{"formula": "Mg₄LaNi", "sg": "P6̄2m", "xc": "PBE", "unit-cell edge length a [angstrom]": 10.34, "unit-cell parameter c [angstrom]": 4.398}
{"formula": "SnGe3S4", "sg": "Pm", "xc": "rev-vdW-DF2", "harmonic mean of the directional hole effective masses [m_e]": 0.443}